first transition state in the aqueous cleavage of the Ge-Ge bond of Ge(GeH3)(OH)2-GeH3 (a cluster model of germanium) by HF2⁻, 2 further explicit waters, etchant at 1 mol/L, direct path with no adduct; at this point: Ge-F forms and Ge-Ge breaks by B3LYP-D4/C-PCM → Ge(central)–Ge(leaving) bond length 3.557 angstrom, unsigned wavenumber of the imaginary mode 40 cm-1, forming Ge–F bond distance 1.826 angstrom, bond angle between the attacking and departing groups 165 degrees
first intermediate in the aqueous cleavage of the Ge-Ge bond of GeH2(GeH3)-GeH3 (a cluster model of germanium) by F⁻, 2 further explicit waters, etchant at 1 mol/L, direct path with no adduct; at this point: with the bond broken and a new group on the center by B3LYP-D4/C-PCM → Ge(central)–Ge(leaving) bond length 3.528 angstrom, interatomic distance between Ge and F in the new bond 1.925 angstrom, entering group–reaction centre–leaving group bond angle 164 degrees
the intermediate in the aqueous oxidation of the Ge-Ge bond of GeH(OH)2-GeH3 (a cluster model of germanium) by H2O2 with F⁻, 3 further explicit waters, etchant at 1 mol/L, its parts already together, multistep oxidation; at this point: adduct by B3LYP-D4/C-PCM → Ge(central)–Ge(leaving) bond length 2.445 angstrom
fourth transition state in the aqueous oxidation of the Ge-Ge bond of Ge(OH)3-GeH3 (a cluster model of germanium) by peracetic acid with HF, 3 further explicit waters, etchant at 1 mol/L, its parts already together, multistep oxidation; at this point: Ge-O forms, Ge-Ge breaks, O-O breaks and H transfer by B3LYP-D4/C-PCM → Ge(central)–Ge(leaving) bond length 2.570 angstrom, unsigned wavenumber of the imaginary mode 480 cm-1
second transition state in the aqueous cleavage of the Ge-Ge bond of Ge(GeH3)(OH)2-GeH3 (a cluster model of germanium) by F⁻, 4 further explicit waters, etchant at 1 mol/L, associative path; at this point: Ge-Ge breaks by B3LYP-D4/C-PCM → Ge(central)–Ge(leaving) bond length 3.556 angstrom, unsigned wavenumber of the imaginary mode 54 cm-1
first intermediate in the aqueous cleavage of the Ge-Ge bond of Ge(OH)2F-GeH3 (a cluster model of germanium) by HF2⁻, 3 further explicit waters, etchant at 1 mol/L, associative path; at this point: adduct by B3LYP-D4/C-PCM → Ge(central)–Ge(leaving) bond length 2.438 angstrom
second intermediate in the aqueous cleavage of the Ge-Ge bond of Ge(OH)3-GeH3 (a cluster model of germanium) by OH⁻ with N(CH3)4⁺, 3 further explicit waters, etchant at 1 mol/L, its parts already together, associative path; at this point: with the bond broken and a new group on the center by B3LYP-D4/C-PCM → Ge(central)–Ge(leaving) bond length 3.929 angstrom
second intermediate in the aqueous cleavage of the Ge-Ge bond of Ge(GeH3)(OH)2-GeH3 (a cluster model of germanium) by HF, 4 further explicit waters, etchant at 1 mol/L, associative path; at this point: with the bond broken and a new group on the center by B3LYP-D4/C-PCM → Ge(central)–Ge(leaving) bond length 4.187 angstrom, interatomic distance between Ge and F in the new bond 1.788 angstrom, entering group–reaction centre–leaving group bond angle 146 degrees
the intermediate in the aqueous oxidation of the Ge-Ge bond of Ge(OGeH3)(GeH3)2-GeH3 (a cluster model of germanium under its native oxide) by HO2⁻, 3 further explicit waters, etchant at 1 mol/L, multistep oxidation; at this point: adduct by B3LYP-D4/C-PCM → Ge(central)–Ge(leaving) bond length 2.443 angstrom